- zinc-blende AlSb(110)/cubic ScAuSn(110) interface: r2SCAN+rVV10 with HSE06 band edges valence offset (film less substrate) -1.22 eV, conduction offset (film less substrate) 0.17 eV
- cubic CdSe(110)/chalcopyrite AgGaTe₂(110) interface: r2SCAN+rVV10 (remark: not checked against measurements) valence offset (film less substrate) -0.92 eV, conduction offset (film less substrate) -0.62 eV
- P-4m2 AlGaAs2(100) [zincblende (110)] on I-42d AgInS2(110): r2SCAN+rVV10 with HSE06 band edges (remark: not checked against measurements) valence offset (film less substrate) 0.79 eV, conduction offset (film less substrate) 1.09 eV
- cubic CuBr(110)/tetragonal AlGaAs₂(100) [zincblende (110)] interface, lattice match 3: HSE06 hybrid DFT (remark: this method missed its lab check) valence offset (film less substrate) -0.49 eV, conduction offset (film less substrate) -0.08 eV
- orthorhombic Y₃GaO₆(110)/monoclinic Ta₂O₅(100) interface: r2SCAN+rVV10 with HSE06 band edges valence offset (film less substrate) 1.09 eV, conduction offset (film less substrate) 1.84 eV
- α-BiTaO₄(110)/cubic BAs(110) interface: r2SCAN+rVV10 with HSE06 band edges valence offset (film less substrate) -3.51 eV, conduction offset (film less substrate) -1.05 eV
- F-43m ScPtSb(100) on Fm-3m MgO(100): r2SCAN+rVV10 with HSE06 band edges valence offset (film less substrate) 3.28 eV, conduction offset (film less substrate) -2.64 eV
- tetragonal AlInP₂(112) [zincblende (110)]/tetragonal CdSnP₂(110) interface, lattice match 3: r2SCAN+rVV10 (remark: not checked against measurements) valence offset (film less substrate) -0.35 eV, conduction offset (film less substrate) 0.62 eV
- I-42d ZnSiAs2(100) on I-42d ZnGeP2(100), fit 3: r2SCAN+rVV10 with dielectric-dependent hybrid r2SCAN band edges (remark: not checked against measurements) valence offset (film less substrate) 0.22 eV, conduction offset (film less substrate) 0.12 eV
- cubic Si(110)/tetragonal Si₃Ge(112) [diamond structure (110)] interface: HSE06 hybrid DFT (remark: not checked against measurements) valence offset (film less substrate) -0.26 eV, conduction offset (film less substrate) 0.03 eV [experiment: the interface of Si with Si0.75Ge0.25: valence band offset 180 meV (Si0.75Ge0.25's edge is the higher, film, strained, on unstrained Si (y = 0), error 60 meV, in situ x-ray photoemission), conduction band offset 20 meV, or 0.02 eV (Si0.75Ge0.25's edge is the higher, film, SiGe compressively strained on unstrained Si, type II, heavily doped, uncertainty at least 60 meV, X-ray photoelectron spectroscopy)]
- P63/mmc InGaO3(11-20) on Pm-3m SrTiO3(110): r2SCAN+rVV10 with HSE06 band edges valence offset (film less substrate) -0.69 eV, conduction offset (film less substrate) -0.73 eV
- orthorhombic Sc₂Te₃(001)/cubic BAs(110) interface: r2SCAN+rVV10 with HSE06 band edges valence offset (film less substrate) 0.55 eV, conduction offset (film less substrate) -0.88 eV